Relaxed structures from a DFT study of these cases:
- bis(ethylcyclopentadienyl)ruthenium adsorbed on a full inhibitor layer of imidazole (bound by imidazole → C3H3N2* + ½ H2; 6.1 per nm²) on bare Cu(111)
- the reaction Ru(EtCp)2 → Ru(EtCp)* + EtCp* (Ru(EtCp)2 = bis(ethylcyclopentadienyl)ruthenium) at a full inhibitor layer of imidazole (bound by imidazole → C3H3N2* + ½ H2; 6.1 per nm²) on bare Cu(111)
- the reaction [C3H2N2]H* + Ru(EtCp)2 → [C3H2N2]Ru(EtCp)* + EtCpH (Ru(EtCp)2 = bis(ethylcyclopentadienyl)ruthenium) at a full inhibitor layer of imidazole (bound by imidazole → C3H3N2* + ½ H2; 6.1 per nm²) on bare Cu(111)
- bis(ethylcyclopentadienyl)ruthenium adsorbed on a full inhibitor layer of imidazole (bound by imidazole → C3H3N2* + ½ H2; 6.1 per nm²), less one molecule per cell, on bare Cu(111)
- the reaction Ru(EtCp)2 → C14H17Ru* + H* (by C-H scission; Ru(EtCp)2 = bis(ethylcyclopentadienyl)ruthenium) at a full inhibitor layer of imidazole (bound by imidazole → C3H3N2* + ½ H2; 6.1 per nm²), less one molecule per cell, on bare Cu(111)
- the reaction [C3H2N2]H* + Ru(EtCp)2 → [C3H2N2]Ru(EtCp)* + EtCpH (Ru(EtCp)2 = bis(ethylcyclopentadienyl)ruthenium) at a full inhibitor layer of imidazole (bound by imidazole → C3H3N2* + ½ H2; 6.1 per nm²), less one molecule per cell, on bare Cu(111)
- the reaction Ru(EtCp)2 → Ru(EtCp)* + EtCp* (Ru(EtCp)2 = bis(ethylcyclopentadienyl)ruthenium) at a full inhibitor layer of imidazole (bound by imidazole → C3H3N2* + ½ H2; 6.1 per nm²), less one molecule per cell, on bare Cu(111)

They can include metastable forms and reference structures, such as a clean host or a free molecule. Learned potentials proposed many of the starting structures, and made any amorphous part.

A slab (C38Cu108H42N16Ru), relaxed in r2SCAN+rVV10 with the first 54 atoms held:
205
Lattice="13.0813 0 0 -6.5407 11.3288 0 0 0 30" pbc="T T F"
Cu 2.907 0 6
Cu 7.267 0 6
Cu 11.628 0 6
Cu 0.727 1.259 6
Cu 5.087 1.259 6
Cu 9.448 1.259 6
Cu -1.454 2.518 6
Cu 2.907 2.518 6
Cu 7.267 2.518 6
Cu 0.727 3.776 6
Cu 5.087 3.776 6
Cu 9.448 3.776 6
Cu -1.454 5.035 6
Cu 2.907 5.035 6
Cu 7.267 5.035 6
Cu -3.634 6.294 6
Cu 0.727 6.294 6
Cu 5.087 6.294 6
Cu -1.454 7.553 6
Cu 2.907 7.553 6
Cu 7.267 7.553 6
Cu -3.634 8.811 6
Cu 0.727 8.811 6
Cu 5.087 8.811 6
Cu -5.814 10.07 6
Cu -1.453 10.07 6
Cu 2.907 10.07 6
Cu 1.454 0 8.056
Cu 5.814 0 8.056
Cu 10.174 0 8.056
Cu -0.727 1.259 8.056
Cu 3.634 1.259 8.056
Cu 7.994 1.259 8.056
Cu 1.454 2.518 8.056
Cu 5.814 2.518 8.056
Cu 10.174 2.518 8.056
Cu -0.727 3.776 8.056
Cu 3.634 3.776 8.056
Cu 7.994 3.776 8.056
Cu -2.907 5.035 8.056
Cu 1.454 5.035 8.056
Cu 5.814 5.035 8.056
Cu -0.727 6.294 8.056
Cu 3.634 6.294 8.056
Cu 7.994 6.294 8.056
Cu -2.907 7.553 8.056
Cu 1.454 7.553 8.056
Cu 5.814 7.553 8.056
Cu -5.087 8.811 8.056
Cu -0.727 8.811 8.056
Cu 3.634 8.811 8.056
Cu -2.907 10.07 8.056
Cu 1.454 10.07 8.056
Cu 5.814 10.07 8.056
Cu 4.346 2.501 10.045
Cu 10.89 3.762 10.043
Cu -0.018 5.02 10.049
Cu 6.526 6.281 10.039
Cu 4.354 0.015 10.107
Cu 2.184 1.231 10.083
Cu 6.542 1.25 10.139
Cu 10.892 1.229 10.138
Cu -0.034 2.496 10.075
Cu 8.721 2.488 10.138
Cu 2.179 3.801 10.086
Cu 6.545 3.752 10.113
Cu 4.337 5.001 10.088
Cu 8.722 5.018 10.133
Cu -2.212 6.295 10.137
Cu 2.173 6.29 10.068
Cu 8.709 7.529 10.127
Cu -0.027 7.574 10.102
Cu 4.34 7.566 10.124
Cu -2.21 8.774 10.128
Cu 2.174 8.767 10.098
Cu -4.372 10.069 10.134
Cu 0.007 10.061 10.102
Cu 4.341 10.054 10.144
Cu 6.555 11.296 10.082
Cu 6.536 8.803 10.167
Cu 2.171 11.307 10.156
Cu 5.058 6.213 12.032
Cu 0.681 6.255 12.016
Cu -1.487 10.079 12.037
Cu 0.729 1.312 12.069
Cu -1.406 2.561 12.142
Cu 2.833 2.574 12.067
Cu 0.726 3.772 12.094
Cu 4.993 3.761 12.105
Cu 9.547 3.796 12.123
Cu -1.392 5.023 12.063
Cu 7.212 5.022 12.098
Cu 7.208 7.46 12.133
Cu 5.178 11.325 12.126
Cu 2.93 0.137 12.184
Cu 7.136 0.063 12.189
Cu 9.459 1.078 12.222
Cu 5.02 1.346 12.162
Cu 7.403 2.552 12.193
Cu 2.859 7.4 12.24
Cu 5.023 8.649 12.227
Cu -3.694 8.787 12.164
Cu 0.752 8.753 12.169
Cu 2.897 9.919 12.169
Cu 2.851 5.03 12.257
Cu -3.523 6.27 12.257
Cu -1.414 7.557 12.265
Cu -5.781 10.068 12.289
C 10.427 2.983 13.731
C 7.411 6.238 13.732
C 5.3 2.608 13.755
C 1.744 9.684 13.799
C 5.862 10.531 13.804
C -4.203 9.625 13.88
N 6.627 2.657 14.043
C 2.841 6.091 14
N 0.915 10.735 14.04
N 9.892 1.776 14.066
N 8.713 6.108 14.109
N 5.315 9.322 14.09
N -3.641 10.847 14.078
C -1.29 7.329 14.189
H 0.772 5.852 14.538
N 1.746 5.942 14.832
N 3.915 6.231 14.817
H 5.597 6.232 14.82
H -1.505 9.339 14.781
N 4.638 2.802 14.941
N 10.847 3.579 14.883
H -1.789 4.518 14.893
N -1.132 6.213 14.937
N 6.647 6.199 14.86
H 3.636 2.898 15.009
N 2.043 9.147 15.022
N 6.153 11.121 15.002
H 0.046 0.699 15.092
N -1.38 8.378 15.063
N -4.463 9.122 15.122
H 2.655 8.357 15.157
H 8.252 8.198 15.303
C 9.987 1.63 15.417
C 6.783 2.887 15.376
C 5.272 9.172 15.444
C 0.707 10.842 15.384
C -3.546 11.086 15.421
C 8.746 5.981 15.467
H 6.626 0.285 15.81
H 3.411 0.665 15.827
H 7.756 2.97 15.833
H 9.631 0.747 15.925
C 10.573 2.762 15.941
C 7.456 6.043 15.945
H 4.888 8.284 15.915
C 5.541 2.98 15.955
H 9.665 5.886 16.017
C 1.419 9.851 16.012
C 5.789 10.296 16.029
H 0.713 3.477 16.1
C 2.125 5.986 16.138
C 3.483 6.158 16.114
C -4.052 10 16.086
C -1.134 6.59 16.264
C -1.292 7.942 16.36
C 1.043 2.873 16.935
H 1.425 5.869 16.947
H 7.073 5.962 16.949
H 10.813 3.037 16.956
H 5.241 3.154 16.974
H 4.165 6.227 16.951
H -1.03 5.86 17.053
H 1.517 9.587 17.052
H -4.147 9.787 17.137
H 5.945 10.546 17.063
H -0.649 1.447 17.212
H -1.349 8.613 17.2
H 3.029 3.752 17.449
C 0.327 1.787 17.522
C 2.276 3.003 17.642
C 1.108 1.232 18.584
C 2.319 1.995 18.652
H -5.544 10.458 18.848
H -1.988 4.661 18.877
H 0.197 6.237 18.915
H 10.814 1.582 18.968
Ru 0.623 3.317 19.045
C 0.733 0.038 19.405
H 3.126 1.841 19.353
H 9.617 2.813 19.368
H 12.724 0.016 19.511
C -1.131 4.537 19.523
C 0.027 5.374 19.54
C 10.215 1.998 19.781
H 9.524 1.227 20.127
C -0.977 3.525 20.525
C 0.907 4.886 20.55
H -4.066 11.251 20.697
H 1.866 5.304 20.813
C -5.152 11.313 20.778
C 11.109 2.478 20.918
C 0.288 3.751 21.156
H 11.649 1.63 21.35
H -5.491 10.44 21.337
H 1.148 0.88 21.354
H 10.481 2.878 21.725
H 0.696 3.165 21.966

A slab (C38Cu108H42N16Ru), relaxed in r2SCAN+rVV10 with the first 54 atoms held:
205
Lattice="13.0813 0 0 -6.5407 11.3288 0 0 0 30" pbc="T T F"
Cu 2.907 0 6
Cu 7.267 0 6
Cu 11.628 0 6
Cu 0.727 1.259 6
Cu 5.087 1.259 6
Cu 9.448 1.259 6
Cu -1.454 2.518 6
Cu 2.907 2.518 6
Cu 7.267 2.518 6
Cu 0.727 3.776 6
Cu 5.087 3.776 6
Cu 9.448 3.776 6
Cu -1.454 5.035 6
Cu 2.907 5.035 6
Cu 7.267 5.035 6
Cu -3.634 6.294 6
Cu 0.727 6.294 6
Cu 5.087 6.294 6
Cu -1.454 7.553 6
Cu 2.907 7.553 6
Cu 7.267 7.553 6
Cu -3.634 8.811 6
Cu 0.727 8.811 6
Cu 5.087 8.811 6
Cu -5.814 10.07 6
Cu -1.453 10.07 6
Cu 2.907 10.07 6
Cu 1.454 0 8.056
Cu 5.814 0 8.056
Cu 10.174 0 8.056
Cu -0.727 1.259 8.056
Cu 3.634 1.259 8.056
Cu 7.994 1.259 8.056
Cu 1.454 2.518 8.056
Cu 5.814 2.518 8.056
Cu 10.174 2.518 8.056
Cu -0.727 3.776 8.056
Cu 3.634 3.776 8.056
Cu 7.994 3.776 8.056
Cu -2.907 5.035 8.056
Cu 1.454 5.035 8.056
Cu 5.814 5.035 8.056
Cu -0.727 6.294 8.056
Cu 3.634 6.294 8.056
Cu 7.994 6.294 8.056
Cu -2.907 7.553 8.056
Cu 1.454 7.553 8.056
Cu 5.814 7.553 8.056
Cu -5.087 8.811 8.056
Cu -0.727 8.811 8.056
Cu 3.634 8.811 8.056
Cu -2.907 10.07 8.056
Cu 1.454 10.07 8.056
Cu 5.814 10.07 8.056
Cu 10.9 3.765 10.047
Cu 6.527 6.288 10.039
Cu 4.359 0.021 10.104
Cu 2.181 1.241 10.079
Cu 10.899 1.227 10.139
Cu 6.54 1.261 10.129
Cu -0.026 2.528 10.125
Cu 4.339 2.508 10.059
Cu 8.729 2.492 10.122
Cu 2.145 3.804 10.123
Cu 6.546 3.762 10.112
Cu -0.006 4.999 10.053
Cu 4.335 4.996 10.091
Cu 8.726 5.031 10.127
Cu 2.162 6.289 10.067
Cu 8.718 7.534 10.131
Cu -0.021 7.569 10.118
Cu 4.342 7.562 10.111
Cu -2.207 8.78 10.124
Cu 2.178 8.769 10.104
Cu -4.374 10.072 10.132
Cu 0.014 10.065 10.097
Cu 4.341 10.056 10.147
Cu 6.556 11.296 10.087
Cu -2.199 6.293 10.158
Cu 6.539 8.804 10.167
Cu 2.177 11.316 10.158
Cu 0.677 6.225 12.025
Cu 5.075 6.213 12.026
Cu -1.47 10.093 12.027
Cu 0.723 1.282 12.054
Cu 2.846 2.566 12.058
Cu 5.012 3.755 12.128
Cu 9.536 3.833 12.092
Cu -1.383 4.987 12.077
Cu 7.222 5.035 12.1
Cu 7.226 7.46 12.135
Cu 5.179 11.312 12.139
Cu 2.946 0.11 12.16
Cu 7.142 0.083 12.164
Cu 9.472 1.085 12.23
Cu 5.022 1.343 12.181
Cu -1.449 2.525 12.158
Cu 7.421 2.571 12.155
Cu 2.892 5.053 12.21
Cu 2.857 7.416 12.22
Cu 5.028 8.644 12.202
Cu -3.684 8.81 12.168
Cu 0.756 8.759 12.185
Cu 2.896 9.932 12.17
Cu -3.506 6.298 12.273
Cu -1.423 7.602 12.273
Cu -5.783 10.053 12.312
Cu 0.769 3.68 12.518
H -0.031 5.061 13.055
C 10.288 3.093 13.748
C 7.44 6.204 13.738
C 5.365 2.523 13.789
C 1.742 9.749 13.805
C 5.801 10.503 13.828
C -4.288 9.678 13.864
N 6.697 2.703 13.995
C 2.849 6.28 13.952
N 0.915 10.807 14.023
N 9.907 1.823 14.058
N 8.738 6.158 14.143
N 5.273 9.278 14.075
N -3.695 10.883 14.085
C -1.339 7.492 14.212
H 2.014 2.032 14.348
C 1.592 3.045 14.318
H 2.406 3.754 14.505
H 0.776 6.279 14.523
H -1.48 9.538 14.702
N 3.941 6.19 14.75
H 5.606 6.185 14.783
N 1.758 6.251 14.799
N 10.623 3.715 14.914
H -2.041 4.66 14.943
N 6.656 6.189 14.851
N 4.767 2.69 15.01
N -1.197 6.411 15.01
N -1.379 8.588 15.031
N 2.074 9.271 15.043
N 6.103 11.049 15.044
N -4.538 9.147 15.097
H 0.008 0.616 15.166
H -0.331 2.608 15.219
H 3.765 2.691 15.15
H 2.696 8.495 15.2
C 6.914 2.995 15.306
H 8.143 8.236 15.264
C 10.03 1.659 15.407
C 5.254 9.074 15.423
C 0.739 10.973 15.363
C -3.578 11.081 15.433
C 0.565 3.182 15.455
H 0.231 4.219 15.524
C 8.748 6.11 15.506
H 7.899 3.187 15.697
H 6.667 0.432 15.772
H 3.405 0.634 15.866
H 9.788 0.729 15.896
H 4.888 8.165 15.868
C 10.471 2.842 15.954
C 5.707 2.988 15.959
C 3.524 6.104 16.049
C 7.447 6.132 15.958
C 1.47 10.013 16.017
C 5.766 10.178 16.044
H -3.424 6.103 16.081
C 2.154 6.144 16.093
C -4.102 9.991 16.076
C -1.147 6.859 16.311
C -1.266 8.218 16.345
C 1.105 2.676 16.77
H 4.223 6.013 16.868
H 1.451 6.065 16.903
H 10.719 3.106 16.971
H 5.448 3.163 16.99
H 7.049 6.092 16.959
H 2.961 3.866 17.124
H -1.024 6.172 17.133
H -4.196 9.759 17.123
H 1.595 9.796 17.065
H 5.941 10.379 17.086
H -1.272 8.931 17.152
H -0.354 1.076 17.279
C 2.328 3.045 17.422
C 0.593 1.546 17.487
C 1.508 1.187 18.525
C 2.587 2.124 18.485
H 0.57 6.813 18.631
H -1.517 5.072 18.677
Ru 0.73 3.152 18.937
H 2.867 5.72 18.923
H 3.442 2.136 19.146
H 1.4 0.369 19.224
H 2.852 7.459 19.273
C -0.867 4.589 19.391
C 0.952 6.46 19.593
C 2.476 6.486 19.596
H 11.09 2.709 19.872
C 0.367 5.115 19.894
C -1.133 3.344 20.038
H 0.577 7.174 20.338
H 2.875 6.288 20.592
C -0.063 3.09 20.95
C 0.86 4.176 20.857
H 1.777 4.27 21.419
H 0.038 2.223 21.586

A slab (C38Cu108H42N16Ru), relaxed in r2SCAN+rVV10 with the first 54 atoms held:
205
Lattice="13.0813 0 0 -6.5407 11.3288 0 0 0 30" pbc="T T F"
Cu 2.907 0 6
Cu 7.267 0 6
Cu 11.628 0 6
Cu 0.727 1.259 6
Cu 5.087 1.259 6
Cu 9.448 1.259 6
Cu -1.454 2.518 6
Cu 2.907 2.518 6
Cu 7.267 2.518 6
Cu 0.727 3.776 6
Cu 5.087 3.776 6
Cu 9.448 3.776 6
Cu -1.454 5.035 6
Cu 2.907 5.035 6
Cu 7.267 5.035 6
Cu -3.634 6.294 6
Cu 0.727 6.294 6
Cu 5.087 6.294 6
Cu -1.454 7.553 6
Cu 2.907 7.553 6
Cu 7.267 7.553 6
Cu -3.634 8.811 6
Cu 0.727 8.811 6
Cu 5.087 8.811 6
Cu -5.814 10.07 6
Cu -1.453 10.07 6
Cu 2.907 10.07 6
Cu 1.454 0 8.056
Cu 5.814 0 8.056
Cu 10.174 0 8.056
Cu -0.727 1.259 8.056
Cu 3.634 1.259 8.056
Cu 7.994 1.259 8.056
Cu 1.454 2.518 8.056
Cu 5.814 2.518 8.056
Cu 10.174 2.518 8.056
Cu -0.727 3.776 8.056
Cu 3.634 3.776 8.056
Cu 7.994 3.776 8.056
Cu -2.907 5.035 8.056
Cu 1.454 5.035 8.056
Cu 5.814 5.035 8.056
Cu -0.727 6.294 8.056
Cu 3.634 6.294 8.056
Cu 7.994 6.294 8.056
Cu -2.907 7.553 8.056
Cu 1.454 7.553 8.056
Cu 5.814 7.553 8.056
Cu -5.087 8.811 8.056
Cu -0.727 8.811 8.056
Cu 3.634 8.811 8.056
Cu -2.907 10.07 8.056
Cu 1.454 10.07 8.056
Cu 5.814 10.07 8.056
Cu 10.9 3.765 10.046
Cu 6.527 6.288 10.039
Cu 4.36 0.021 10.104
Cu 2.182 1.24 10.079
Cu 10.9 1.226 10.138
Cu 6.54 1.261 10.128
Cu -0.026 2.528 10.121
Cu 4.337 2.507 10.061
Cu 8.731 2.492 10.12
Cu 2.148 3.803 10.12
Cu 6.547 3.762 10.11
Cu -0.005 5 10.055
Cu 4.336 4.997 10.091
Cu 8.725 5.032 10.126
Cu 2.161 6.289 10.069
Cu 8.718 7.534 10.132
Cu -0.022 7.569 10.119
Cu 4.341 7.563 10.114
Cu -2.207 8.779 10.126
Cu 2.177 8.768 10.105
Cu -4.374 10.071 10.133
Cu 0.013 10.065 10.097
Cu 4.34 10.055 10.148
Cu 6.556 11.295 10.086
Cu -2.2 6.293 10.16
Cu 6.538 8.804 10.169
Cu 2.177 11.315 10.156
Cu 0.72 1.279 12.048
Cu 0.676 6.229 12.028
Cu 5.074 6.214 12.027
Cu -1.47 10.092 12.028
Cu 2.843 2.566 12.064
Cu 7.424 2.57 12.15
Cu 5.013 3.755 12.127
Cu 9.536 3.835 12.089
Cu -1.386 4.989 12.079
Cu 7.221 5.036 12.1
Cu 7.225 7.461 12.135
Cu 5.179 11.309 12.143
Cu 2.946 0.108 12.158
Cu 7.143 0.084 12.164
Cu 9.474 1.083 12.225
Cu 5.023 1.343 12.179
Cu -1.45 2.525 12.153
Cu 2.894 5.056 12.208
Cu 2.856 7.417 12.229
Cu 5.027 8.646 12.207
Cu -3.684 8.809 12.17
Cu 0.754 8.76 12.186
Cu 2.896 9.932 12.17
Cu -3.509 6.299 12.277
Cu -1.423 7.599 12.28
Cu -5.782 10.053 12.315
Cu 0.77 3.689 12.472
H -0.03 5.056 13.051
C 10.279 3.097 13.746
C 7.434 6.206 13.738
C 5.375 2.522 13.784
C 1.741 9.75 13.806
C 5.812 10.5 13.832
C -4.277 9.675 13.869
N 9.912 1.822 14.049
N 6.707 2.704 13.991
C 2.842 6.295 13.961
N 0.918 10.81 14.024
N 8.731 6.157 14.147
N 5.274 9.279 14.084
N -3.691 10.884 14.084
C -1.336 7.486 14.22
H 2.06 2.04 14.305
C 1.622 3.046 14.265
H 2.417 3.768 14.48
H 0.769 6.287 14.534
H -1.443 9.536 14.701
N 1.751 6.249 14.809
N 3.934 6.187 14.758
H 5.595 6.192 14.781
N 6.646 6.193 14.849
N 10.613 3.715 14.914
H -2.057 4.663 14.948
N 4.778 2.688 15.005
N -1.218 6.405 15.023
N -1.362 8.586 15.035
N 2.075 9.272 15.044
N 6.122 11.045 15.047
H -0.325 2.578 15.095
H 3.776 2.685 15.143
N -4.523 9.147 15.104
H 0.04 0.605 15.17
H 2.697 8.494 15.197
C 6.924 2.996 15.301
H 8.165 8.233 15.274
C 10.042 1.65 15.397
C 0.558 3.158 15.367
H 0.208 4.19 15.433
C 5.257 9.077 15.433
C 0.746 10.978 15.365
C -3.573 11.087 15.432
C 8.736 6.108 15.51
H 7.909 3.19 15.692
H 6.677 0.439 15.774
H 3.408 0.643 15.861
H 9.81 0.715 15.88
C 10.474 2.833 15.949
H 4.885 8.172 15.879
C 5.717 2.988 15.954
C 7.434 6.135 15.958
C 1.476 10.017 16.018
C 5.782 10.179 16.05
H -3.438 6.1 16.088
C 2.149 6.111 16.101
C 3.518 6.071 16.054
C -4.09 9.997 16.079
C -1.172 6.858 16.325
C -1.267 8.219 16.351
C 1.052 2.653 16.702
H 1.448 6.003 16.91
H 4.217 5.959 16.871
H 10.724 3.092 16.966
H 5.461 3.163 16.986
H 2.993 3.712 17.004
H 7.032 6.097 16.958
H -4.182 9.768 17.128
H 1.605 9.803 17.066
H 5.966 10.385 17.089
H -1.08 6.174 17.153
H -1.271 8.936 17.154
H -0.527 1.194 17.278
C 2.302 2.952 17.336
C 0.448 1.611 17.476
C 2.485 2.074 18.448
C 1.329 1.238 18.538
H -1.808 4.802 18.626
Ru 0.728 3.289 18.832
H 0.461 6.251 18.803
H 3.344 2.042 19.101
H 3.508 5.01 19.067
H 2.824 6.627 19.207
H 1.159 0.465 19.272
C -0.973 4.602 19.281
C 0.231 5.364 19.374
C 3.289 5.815 19.771
C -0.905 3.551 20.244
H 4.228 6.19 20.18
H 11.414 2.811 20.431
C 1.056 4.79 20.393
C 0.343 3.67 20.928
C 2.374 5.306 20.878
H 2.875 4.508 21.433
H 2.192 6.113 21.6
H 0.696 3.03 21.723

A slab (C24Cu108H24N16), relaxed in r2SCAN+rVV10 with the first 54 atoms held:
172
Lattice="13.0813 0 0 -6.5407 11.3288 0 0 0 25" pbc="T T F"
Cu 2.907 0 6
Cu 7.267 0 6
Cu 11.628 0 6
Cu 0.727 1.259 6
Cu 5.087 1.259 6
Cu 9.448 1.259 6
Cu -1.454 2.518 6
Cu 2.907 2.518 6
Cu 7.267 2.518 6
Cu 0.727 3.776 6
Cu 5.087 3.776 6
Cu 9.448 3.776 6
Cu -1.454 5.035 6
Cu 2.907 5.035 6
Cu 7.267 5.035 6
Cu -3.634 6.294 6
Cu 0.727 6.294 6
Cu 5.087 6.294 6
Cu -1.454 7.553 6
Cu 2.907 7.553 6
Cu 7.267 7.553 6
Cu -3.634 8.811 6
Cu 0.727 8.811 6
Cu 5.087 8.811 6
Cu -5.814 10.07 6
Cu -1.453 10.07 6
Cu 2.907 10.07 6
Cu 1.454 0 8.056
Cu 5.814 0 8.056
Cu 10.174 0 8.056
Cu -0.727 1.259 8.056
Cu 3.634 1.259 8.056
Cu 7.994 1.259 8.056
Cu 1.454 2.518 8.056
Cu 5.814 2.518 8.056
Cu 10.174 2.518 8.056
Cu -0.727 3.776 8.056
Cu 3.634 3.776 8.056
Cu 7.994 3.776 8.056
Cu -2.907 5.035 8.056
Cu 1.454 5.035 8.056
Cu 5.814 5.035 8.056
Cu -0.727 6.294 8.056
Cu 3.634 6.294 8.056
Cu 7.994 6.294 8.056
Cu -2.907 7.553 8.056
Cu 1.454 7.553 8.056
Cu 5.814 7.553 8.056
Cu -5.087 8.811 8.056
Cu -0.727 8.811 8.056
Cu 3.634 8.811 8.056
Cu -2.907 10.07 8.056
Cu 1.454 10.07 8.056
Cu 5.814 10.07 8.056
Cu 4.348 2.504 10.046
Cu 10.889 3.766 10.047
Cu 6.526 6.286 10.04
Cu 4.359 0.018 10.107
Cu 2.187 1.236 10.082
Cu 10.891 1.233 10.135
Cu 6.545 1.253 10.145
Cu -0.035 2.499 10.078
Cu 8.722 2.494 10.145
Cu 2.179 3.805 10.089
Cu 6.547 3.756 10.116
Cu -0.017 5.022 10.053
Cu 4.339 5.006 10.09
Cu 8.722 5.023 10.139
Cu -2.212 6.296 10.143
Cu 2.175 6.295 10.073
Cu 8.709 7.531 10.129
Cu -0.026 7.575 10.105
Cu 4.341 7.573 10.139
Cu -2.209 8.775 10.132
Cu 2.176 8.768 10.102
Cu -4.37 10.071 10.136
Cu 0.011 10.063 10.104
Cu 4.341 10.055 10.146
Cu -6.522 11.298 10.08
Cu 6.534 8.809 10.175
Cu 2.173 11.31 10.161
Cu 5.061 6.22 12.037
Cu 0.682 6.251 12.017
Cu -1.482 10.079 12.036
Cu 0.731 1.312 12.067
Cu -1.409 2.561 12.148
Cu 2.836 2.576 12.066
Cu 0.726 3.769 12.104
Cu 5.001 3.766 12.103
Cu 9.547 3.808 12.131
Cu -1.391 5.022 12.067
Cu 7.213 5.028 12.106
Cu 7.208 7.467 12.132
Cu 5.177 11.323 12.11
Cu 2.939 0.139 12.174
Cu 7.143 0.063 12.194
Cu 9.462 1.085 12.223
Cu 5.025 1.35 12.169
Cu 7.404 2.557 12.2
Cu 0.753 8.749 12.173
Cu -3.691 8.79 12.167
Cu 2.898 9.92 12.17
Cu 2.857 5.029 12.253
Cu -3.525 6.277 12.266
Cu 2.86 7.397 12.268
Cu -1.411 7.551 12.275
Cu 5.027 8.661 12.26
Cu -5.775 10.07 12.308
C 10.42 3.001 13.744
C 7.4 6.252 13.736
C 5.307 2.616 13.754
C 1.734 9.663 13.798
C 5.841 10.576 13.803
C -4.26 9.654 13.87
C 2.833 6.102 14.011
N 0.931 10.732 14.046
N 9.888 1.788 14.063
N 6.63 2.651 14.059
N 8.703 6.123 14.113
N 5.323 9.368 14.137
N -3.629 10.842 14.064
C -1.294 7.336 14.204
H 0.77 5.774 14.527
H -1.525 9.361 14.735
N 1.742 5.869 14.828
N 3.899 6.24 14.843
H 5.588 6.284 14.833
N 4.632 2.86 14.924
N 10.866 3.57 14.902
H -1.77 4.507 14.927
N 6.639 6.245 14.867
H -0.094 0.851 15.013
H 3.633 3.001 14.964
N -1.129 6.242 14.982
N -1.396 8.409 15.047
N 2.038 9.121 15.018
N 6.099 11.233 14.976
H 2.642 8.321 15.141
N -4.538 9.165 15.116
H 8.112 8.271 15.302
C 10.006 1.611 15.408
C 6.771 2.923 15.386
C 0.743 10.845 15.391
C -3.512 11.075 15.406
C 8.74 6.026 15.471
C 5.26 9.284 15.498
H 6.687 0.303 15.825
H 3.515 0.625 15.799
H 9.662 0.717 15.901
C 10.612 2.725 15.946
H 7.74 3.008 15.853
C 5.523 3.061 15.944
H -3.421 5.937 16.02
C 7.452 6.106 15.953
H 4.889 8.409 16.005
C 1.442 9.839 16.014
C 5.735 10.452 16.037
C 2.115 5.85 16.136
C 3.467 6.08 16.13
C -4.076 10.021 16.076
C -1.135 6.66 16.298
C -1.306 8.012 16.355
H 5.208 3.296 16.947
H 1.409 5.699 16.933
H 10.864 2.971 16.965
H 4.142 6.135 16.973
H 7.071 6.05 16.96
H -1.036 5.965 17.12
H 1.547 9.577 17.053
H -4.179 9.814 17.128
H 5.844 10.775 17.058
H -1.366 8.705 17.176
